Calculated properties

Calculations on one Ne atom in a-MgAl2O4 (lowest-energy interstitial site of one cell, centre 2.46 Å from the nearest pristine host atom, shortest contact with the host Ne···Al 2.51 Å, static configuration) with r2SCAN+rVV10 (remark: a learned potential made the glass) yield a harmonic wavenumber of the guest with the glass held still (highest mode) of 240 cm-1, a harmonic wavenumber of the guest with the glass held still (2nd highest mode) of 190 cm-1 and a harmonic wavenumber of the guest with the glass held still (3rd highest mode) of 140 cm-1.
With hybrid DFT (HSE06), we obtain for a substitutional sulfur impurity next to a substitutional gallium impurity in elemental silicon (ground-state configuration in each charge state) a change in formation energy at a hydrostatic volume change of -1.5% (charge +1, Fermi level at the valence band top) of 26 meV, a change in formation energy at a hydrostatic volume change of +1.5% (charge +1, Fermi level at the valence band top) of -28 meV, a change in formation energy at -2% biaxial strain in the (001) plane in the most favourable orientation (charge +1, Fermi level at the valence band top) of 124 meV, a change in formation energy at +2% biaxial strain in the (001) plane in the most favourable orientation (charge +1, Fermi level at the valence band top) of 106 meV, a change in formation energy at -1% strain under uniaxial stress along [110] in the most favourable orientation (charge +1, Fermi level at the valence band top) of 80 meV and a change in formation energy at +1% strain under uniaxial stress along [110] in the most favourable orientation (charge +1, Fermi level at the valence band top) of 24 meV.
Calculations on a 1,3-cyclohexadiene overlayer on rhodium(100) (1.82 nm² cell, chd: 1,3-cyclohexadiene) with rev-vdW-DF2 (remark: not checked against measurements) yield a mean adsorption energy per adsorbate (negative if bound) (0.6 per nm²) of -2.70 eV, a mean adsorption energy per adsorbate (negative if bound) (1.7 per nm²) of -2.58 eV, a mean adsorption energy per adsorbate (negative if bound) (2.2 per nm²) of -2.52 eV and a mean adsorption energy per adsorbate (negative if bound) (2.8 per nm²) of -2.39 eV.
With r2SCAN-D4/SMD//B3LYP-D4, we obtain for the wet-etch step in which aqueous HF2⁻ breaks the Sc-N bond of the ScN cluster model ScF2(H2O)-NHSc(OH)2(H2O) (3 additional explicit water molecules, 1 M etchant, pathway in which the metal first binds the incoming group) (remark: this method missed its lab check; includes the metal's uptake of water; the metal may hold too few waters; forms with a further bridge, which can be much lower, were left out) a Gibbs energy of the reactant complex relative to the separated reactants (25 °C) of -87.2 kJ/mol, a Gibbs energy of the first transition state relative to the separated reactants (Sc-F forms, 25 °C) of -64.4 kJ/mol, a Gibbs energy of the first intermediate relative to the separated reactants (with the bond whole and a new group other than water on the metal, 25 °C) of -119.6 kJ/mol, a Gibbs energy of the second transition state relative to the separated reactants (Sc-F forms, 25 °C) of -92.6 kJ/mol, a Gibbs energy of the second intermediate relative to the separated reactants (with the bond whole and a new group other than water on the metal, 25 °C) of -137.0 kJ/mol and a Gibbs energy of the third transition state relative to the separated reactants (Sc-N breaks and H transfer, 25 °C) of -103.9 kJ/mol.
With DD-PBE0 on HSE06 geometries, we obtain for a substitutional magnesium impurity at the aluminum site next to a substitutional lithium impurity at the aluminum site in aluminium nitride (charge 0, spin 3/2, about Cs symmetry, nucleus: Al with 4 N at 1.86 to 1.89 Å, 1.86 Å from the atom with the most spin, mean of 2 alike) a quadrupole coupling eQVzz/h of ²⁷Al of 2.13 MHz and a net spin on the atom (in its Voronoi cell) of -0.001 electrons.
With binary-encounter-Bethe (BEB) theory on G0W0 levels//ωB97X-D3(BJ), we obtain for gaseous TaCl4(OPh) (name: tetrachloro(phenoxo)tantalum) (remark: not checked against measurements) an electron-impact ionization rate coefficient (Maxwellian electrons, kT = 2 eV) of 7.5e-16 m³/s, an electron-impact ionization rate coefficient (Maxwellian electrons, kT = 3 eV) of 6.5e-15 m³/s, an electron-impact ionization rate coefficient (Maxwellian electrons, kT = 5 eV) of 4.4e-14 m³/s and an electron-impact ionization rate coefficient (Maxwellian electrons, kT = 10 eV) of 2.3e-13 m³/s.
With r2SCAN+rVV10, we obtain for a Cl atom (bonded to Si, and to Zn of the surface) of intact adsorbed SiH2Cl2 on hydroxylated wurtzite ZnO(0001), with 5.6 bridging OH per nm² (coverage 0.92 per nm²) (remark: the slab has an unscreened polarization field; at best metastable, as a reacted form is lower; a bond of the surface opens) a bond length Cl-Si of 2.19 Å, a bond length Cl-Zn (to the surface) of 2.46 Å and a height above the adsorbate-free surface's top heavy atom of 1.0 Å.
With hybrid DFT (HSE06), we obtain for an oxygen interstitial next to a substitutional magnesium impurity at the silicon site in β-trisilicon tetranitride (space group P63/m) (charge -1, spin 1/2, about Cs symmetry, nucleus: N with 2 Si at 1.64 to 1.65 Å and 1 Mg at 1.91 Å, 3.89 Å from the atom with the most spin) a net p spin on the atom (in its PAW sphere) of 0.008 electrons.
Calculations on an F atom (bonded to W, and to Hf of the surface; F-W 1.96 Å, F-surface Hf 2.36 Å) of intact adsorbed WF6 on pristine (001) facet of m-HfO2 (0.95 nm⁻² coverage) with r2SCAN on r2SCAN+rVV10 geometries (remark: the surface is metastable, as it has a lower form; at best metastable, as a reacted form is lower; a bond of the surface opens) yield a Bader charge of F (ground state) of -0.68 e, a Bader charge of F (with the core hole, counting its charge) of 0.01 e and an adsorbate's gain of Bader electrons with the core hole (which overstates the charge transfer) of 0.28.
With rev-vdW-DF2, we obtain for the reaction Al(C2H5)(EtCp)* → Al(C2H5)* + (EtCp)* on Al-terminated Ni2Al3(10-11) (remark: this method missed its lab check; an adsorbate's ring lies on the surface, and has nearly left its metal; the saddle has no imaginary mode on a rigid slab; the barrier may be too low, as DFT didn't follow the whole path) an activation barrier from the adsorbed reactant of 0.01 eV.
Calculations on an O atom (bonded to 3 Ga; 2.65 Å from the defect) at an O vacancy holding one H (charge -1; as H on metal; the missing O was bonded to 1 In, 1 Ga and 2 Zn; nearest metals Zn at 1.9 Å, Zn at 2.0 Å, Ga at 2.0 Å, In at 2.2 Å and Zn at 2.8 Å) in amorphous In-Ga-Zn-O (In:Ga:Zn = 1:3:6) with LAK on r2SCAN geometries (remark: such values missed their lab check; a learned potential made the glass; it may ionize in a larger cell; metals trap two of the electrons, and in HSE06 such forms are almost never as stable as charge +1) yield a quadrupole coupling C_Q of ¹⁷O of 4.52 MHz.
With HSE06 on r2SCAN geometries, we obtain for an O atom (bonded to 4 Zn; 3.73 Å from the defect) at interstitial H (charge -1; as H on metal; nearest metals Zn at 1.6 Å, Zn at 1.6 Å, Zn at 2.6 Å, Zn at 2.7 Å and Zn at 2.9 Å) in amorphous indium zinc oxide with an atomic In:Zn ratio of 1:5 (remark: such values missed their lab check; a learned potential made the glass; the structure isn't a minimum in HSE06; usually not the lowest form at this charge; includes a lasting rearrangement of the glass) a quadrupole coupling C_Q of ¹⁷O of 2.56 MHz.
Calculations on an O atom (bonded to 1 In, 1 Ga and 1 Zn; 3.96 Å from the defect) at interstitial H (charge +1; as a hydroxyl; nearest metals Zn at 2.3 Å, Ga at 2.4 Å, In at 2.6 Å, Ga at 3.0 Å and In at 3.0 Å) in amorphous In-Ga-Zn-O (In:Ga:Zn = 3:2:1) with DFT (r2SCAN) (remark: not checked against measurements; a learned potential made the glass; without the cell's charged background, about 0.2 eV higher per unit of positive charge; with the core hole its sign may differ) yield an initial-state O 1s binding-energy shift (relative to its element's mean in the defect-free film) of -0.01 eV and an initial-state O 1s binding-energy shift (relative to the same atom without the defect) of -0.01 eV.
With DFT-PBEsol, we obtain for the band of the Si-O stretch of OH bonded to Hf and Si (one mode per cell) at the reacting site before the step O-H* + O-Hf(OMe)3* → (O)2Hf(OMe)2* + MeOH (earlier: Hf(OMe)4 monomer binds at O-H and loses OMe as MeOH) on amorphous SiO2 with 4.1 OH/nm² (1.5 nm² supercell) (remark: not checked against measurements; one small patch, and a learned potential made the glass) an infrared intensity (per cell, field normal to the surface) of 42 km/mol.
With binary-encounter-Bethe (BEB) theory on G0W0 levels//ωB97X-D3(BJ), we obtain for gaseous LaCl3 (name: lanthanum trichloride) (remark: not checked against measurements) a peak total electron-impact ionization cross section of 15.9 Å² and an electron energy at the peak of the ionization cross section of 66 eV.
With hybrid DFT (HSE06), we obtain for a substitutional vanadium impurity at the magnesium site in rutile magnesium difluoride (space group P42/mnm) (remark: less sure for a partly filled d or f shell; the host's gap may be too narrow; this method missed its lab check) a transition level above valence band (+2/+1) of 2.04 eV, a transition level below conduction band (+2/+1) of 7.43 eV, a transition level above valence band (+1/0) of 5.04 eV and a transition level below conduction band (+1/0) of 4.43 eV.
With LAK on r2SCAN geometries, we obtain for a Zn atom (bonded to 4 O at 1.96 to 1.99 Å) in amorphous indium zinc oxide with an atomic In:Zn ratio of 1:2 (pristine structure from quench run 6) (remark: such values missed their lab check; a learned potential made the glass) a quadrupole coupling C_Q of ⁶⁷Zn of -10.4 MHz.
With r2SCAN+rVV10, we obtain for a heterostructure of monolayer HfS2 on polar monolayer CuGaP2Se6 (√3×√3 overlayer rotated by 30° on a 1×1 polar layer strained to match it, the polar layer's out-of-plane polarization pointing away from HfS2, which sits on the face lacking Cu) (remark: not checked against measurements) an interlayer binding energy of 16.88 meV/Å², an interlayer spacing between the facing atomic planes of 3.180 Å, an electrostatic potential step (vacuum above minus below) of -0.427 V and an electron transfer from the polar layer to HfS2 of 2.25 ×10¹² cm⁻².
With rev-vdW-DF2, we obtain for the Sb_4 cluster on H-terminated 4H-SiC(0001) (one H per top-layer Si atom) (most favorable adsorption geometry found, cluster unreacted with the surface) (remark: the same calculation in r2SCAN+rVV10 missed its lab check; rests on an intact structure that is metastable against reacting with the surface) a binding energy per atom against isolated adatoms (positive if bound) of 2.36 eV and an energy to detach one atom as an isolated adatom of 3.87 eV.
Calculations on Al–N bond scission in Al(OH)F(H2O)-NHAl(OH)2(H2O), a molecular model of AlN, via acidic hydrolysis with H3O⁺ in water (hydrolytic pathway, 1 M etchant, 3 added explicit waters) with ωB97M-V/C-PCM//B3LYP-D4 (remark: this method missed its lab check; the metal has fewer neighbors than in many solids, so may react far more easily than its film; the metal may hold too few waters; ωB97M-V's barriers on metals are below measured ones; forms with a further bridge, which can be much lower, were left out) yield a Gibbs energy barrier at 25 °C (largest rise from the reactants or any minimum reached first) of 80.9 kJ/mol and a log10 of the Eyring rate per bond in s⁻¹ (25 °C, 1 mol/L of etchant) of -1.4.
With r2SCAN on r2SCAN+rVV10 geometries, we obtain for a Cl atom (bonded to Ga of the surface) of reacted SiHCl3 (split into Cl2HSi (on Ga and N) and Cl (on Ga)) on bare, unpassivated (10-10) GaN (1.01 nm⁻² coverage) (remark: other products may be lower) a Bader charge of Cl (ground state) of -0.62 e, a Bader charge of Cl (with the core hole, counting its charge) of 0.07 e and an adsorbate's gain of Bader electrons with the core hole (which overstates the charge transfer) of 0.26.
Calculations on AlMe2(OiPr) adsorbed on fluorinated rutile SnO2(110), with 4.7 terminal F and 4.7 bridging F per nm² (coverage 0.78 per nm², reacted: split into AlC3H7O (on F and O) and C2H6 (unbound), 2 Al-C bonds opened and 1 C-C bond formed) with rev-vdW-DF2//r2SCAN+rVV10 (remark: not checked against measurements; electrons probably enter the slab's conduction band, so it's sensitive to the cell and method; depends on the slab's thickness; counts from the monomer, though the vapour can be largely dimers; other products may be lower) yield a reactive adsorption energy from the gas (negative if exothermic) of -4.46 eV.
Calculations on a substitutional carbon impurity at the nitrogen site next to a substitutional carbon impurity at the nitrogen site in sinoite (disilicon dinitride oxide) (charge -1, spin 1/2, about C1 symmetry, nucleus: Si with 1 O at 1.63 Å, 2 N at 1.73 to 1.74 Å and 1 C at 1.78 Å, 1.78 Å from the atom with the most spin) with PBEsol on HSE06 geometries (remark: the isotropic part lacks core polarization) yield an isotropic ²⁹Si hyperfine coupling a of 21.2 MHz and an axial ²⁹Si hyperfine coupling b (A∥ = a + 2b) of -1.35 MHz.
Calculations on CH2OH on Mo(110) in the presence of preadsorbed acac (2.3 ligands/nm²) (1.75 nm² cell, acac: acetylacetonate) with RPBE//rev-vdW-DF2 (remark: the same calculation in rev-vdW-DF2 missed its lab check on clean surfaces; the layer has a lower arrangement that the search missed; the clean surface's cell may differ in width) yield a change in adsorption energy from the clean surface (positive if weaker) of 0.66 eV.
Calculations on a Ga atom (bonded to 5 O; 2.38 Å from the defect) at interstitial H (charge +1; as a hydroxyl; nearest metals Ga at 2.4 Å, Zn at 2.6 Å, Ga at 2.7 Å, Ga at 3.3 Å and In at 3.4 Å) in amorphous In-Ga-Zn-O (In:Ga:Zn = 1:2:1) with HSE06 on r2SCAN geometries (remark: such values missed their lab check; a learned potential made the glass) yield a quadrupole coupling C_Q of ⁷¹Ga of -12.2 MHz.
Calculations on Hf0.25Zr0.75O2:Si (Pca2₁, Si on 3.12% of cation sites) (zero external stress, random alloy modelled by one Zr24Hf7SiO64 SQS) with DFT (r2SCAN) (remark: not checked against measurements) yield a mean optical permittivity of 4.91.
With r2SCAN on PBEsol geometries, we obtain for randomly placed Rh atoms on Ti sites in TiSi2 (space group Fddd) (11.9 per 100 lattice sites, or 36% of the Ti sites) a rough share of the projected density of states at the Fermi level (on Ti) of 52 %, a rough share of the projected density of states at the Fermi level (on Si) of 22 % and a rough share of the projected density of states at the Fermi level (on Rh) of 26 %.
With PBEsol on HSE06 geometries, we obtain for a substitutional rhenium impurity at the aluminum site in corundum (aluminum(III) oxide) (charge +1, spin 3/2, about C3 symmetry, nucleus: Al with 6 O at 1.85 to 1.97 Å, 3.3 Å from the atom with the most spin, mean of 3 alike) a quadrupole coupling eQVzz/h of ²⁷Al of 1.68 MHz and a net spin on the atom (in its Voronoi cell) of 0.007 electrons.
Calculations on near-interface H interstitial in Al2O3/Ge(001) (1.8 Å into the amorphous Al2O3 from interface 1, the upper (001) face of Ge against Al2O3, bonded to 1 O at charge +1, bonded to 1 O at charge -1, Fermi level at the VBM of Ge, against H2 molecules) with hybrid DFT (HSE06) (remark: one site in one model; not checked against measurements) yield a formation energy (charge +1) of -1.00 eV.
With RPBE on r2SCAN geometries, we obtain for W migration by the vacancy mechanism in IrSi (space group Pnma) (on Ir's site, paired with a vacancy of Ir, axes b < a < c) a magnetic moment of W (at the transition state) of 0.68 μB.
With RPBE on r2SCAN+rVV10 geometries, we obtain for a shorted capacitor of wurtzite Al0.67Sc0.33N (0001) on Pt(111) and under W-ended WN(0001) (8 cation planes thick, ordered alloy with zigzag chains of the rarer cation, fcc Pt and NiAs-type WN strained to fit the film, abrupt single-domain model, at the top electrode) (remark: the same calculation in r2SCAN+rVV10 missed its lab check; includes any change in the interface's bonding) a change in the electron barrier on polarization switching (pointing away from the electrode minus toward it) of -0.69 eV.
Calculations on one Ne atom in a-Al2SiO5 (at one cell's bottleneck, in a ring of 2 Al, 3 Si and 5 O atoms, centred 1.62 Å from the nearest atom of the undisturbed glass, closest contact Ne to O 2.20 Å, at the transition state) with r2SCAN+rVV10 (remark: a learned potential made the glass) yield a harmonic wavenumber of the guest with the glass held still (highest mode) of 420 cm-1 and a harmonic wavenumber of the guest with the glass held still (2nd highest mode) of 300 cm-1.